Simulation summary

Ag4Ti3 (I4/mmm), neutral Ti-site vacancy (next to 6 Ag and 8 Ti), 35-atom supercell, Ag-rich conditions
functional: r²SCAN
remark: doubtful
ΔE_f: 2.5 eV

Ba2O6ReSr (C2/m), neutral interstitial O, 30-site supercell, all Δμ = 0 relative to the elemental phases
functional: GGA-PBEsol
ΔE_f: -1.1 eV

ErInPd2 (Fm-3m), neutral In on the Er site, 32-site supercell, all Δμ = 0 relative to the elemental phases
functional: vdW-DF2
remark: doubtful: it includes the strain energy of another functional's geometry
ΔE_f: 1.2 eV

HfTa3N6 (P21/m), neutral Ta vacancy (site 3 of 3), 40-atom cell, from the pure elements
functional: GGA-PBEsol
ΔE_f: 7.2 eV

B-O5Ta2, neutral interstitial O, 28-atom supercell, Ta-rich conditions
functional: GGA-PBEsol
ΔE_f: 5.6 eV

As3S2SbSc6 (P-1), neutral N interstitial defect, 36-site supercell, all Δμ = 0 relative to the elemental phases
functional: GGA-PBEsol
ΔE_f: 0.7 eV

In5Mg4Zn (P-1), neutral interstitial Mg, 30-site supercell, all Δμ = 0 relative to the elemental phases
functional: r2SCAN+SOC
remark: doubtful: it includes the strain energy of another functional's geometry
ΔE_f: 0.4 eV

CaO4Sr3 (Pm-3m), neutral He interstitial defect, 32-site supercell, all Δμ = 0 relative to the elemental phases
functional: GGA-PBEsol
ΔE_f: 1.2 eV

Ni4PdSc5 (P4/mmm), neutral Ni-site vacancy (site 2 of 2), 40-site supercell, all Δμ = 0 relative to the elemental phases
functional: GGA-PBEsol
ΔE_f: 1.5 eV

LaNRhSi (P4/nmm), neutral La on the Rh site, 32-site supercell, all Δμ = 0 relative to the elemental phases
functional: r²SCAN
ΔE_f: 6.0 eV

Br6K2SnSr (R3), neutral Br-site vacancy (site 2 of 2), 30-site supercell, all Δμ = 0 relative to the elemental phases
functional: PBEsol+D3(BJ)
remark: doubtful: it includes the strain energy of another functional's geometry
ΔE_f: 4.1 eV

NbNi7 (P-6m2), neutral Ni-site vacancy (site 3 of 3), 24-atom supercell, Nb-rich conditions
functional: r2SCAN+SOC
remark: doubtful: it includes the strain energy of another functional's geometry
ΔE_f: 1.4 eV

AlPdPt2 (P4/mbm), neutral Pd on the Al site, 32-site supercell, all Δμ = 0 relative to the elemental phases
functional: r²SCAN
ΔE_f: 3.3 eV

Bi3Cs4Tl (Pmm2), neutral F interstitial defect, 32-site supercell, all Δμ = 0 relative to the elemental phases
functional: HSE
remark: doubtful: it includes the strain energy of another functional's geometry
ΔE_f: -4.3 eV

CrMoTa4 (P4/mmm), neutral Ta on the Cr site, 24-site supercell, all Δμ = 0 relative to the elemental phases
functional: SevenNet-l3i5 (machine-learned potential)
ΔE_f: 0.7 eV

C3HfTi5 (C2/m), neutral Ti-site vacancy (site 3 of 4), 36-site supercell, all Δμ = 0 relative to the elemental phases
functional: r2SCAN+D3(BJ)-ATM
ΔE_f: 5.2 eV

Al3NP2 (P3m1), neutral P-on-Al antisite (site 2 of 6), 36-atom cell, from the pure elements
functional: MACE-MPA-0 (machine-learned potential)
ΔE_f: 1.9 eV

BiSn3Te4 (R-3m), neutral O interstitial defect, 32-site supercell, all Δμ = 0 relative to the elemental phases
functional: r²SCAN
ΔE_f: -1.8 eV

C3Si5 (I-42m), neutral Si-site vacancy (3-fold site), 40-atom supercell, C-rich conditions
functional: PET-OMat-S (machine-learned potential)
remark: doubtful: a label or description may not fit the structure that was computed
ΔE_f: 2.4 eV

Ru7IrSi8 (Fmmm), neutral Ru vacancy (site 3 of 3), 32-atom cell, from the pure elements
functional: optB88-vdW
remark: doubtful: it includes the strain energy of another functional's geometry
ΔE_f: 1.1 eV

Al4AsP2Sb (Amm2), neutral Sb on the P site, 48-site supercell, all Δμ = 0 relative to the elemental phases
functional: r²SCAN
ΔE_f: 1.0 eV

Ga7P4Sb3 (Cm), neutral Sb-on-P antisite (site 3 of 4), 42-atom cell, from the pure elements
functional: GGA-PBEsol
ΔE_f: 0.5 eV

scheelite-type BaO4W (I4_1/a), neutral interstitial O, 24-site supercell, all Δμ = 0 relative to the elemental phases
functional: LDA
remark: doubtful: it includes the strain energy of another functional's geometry
ΔE_f: 0.3 eV

S3Se3Sn2Ta (P3m1), neutral Se on the Sn site (site 2 of 2), 36-site supercell, all Δμ = 0 relative to the elemental phases
functional: r²SCAN
remark: doubtful: it includes the strain energy of another functional's geometry
ΔE_f: 2.1 eV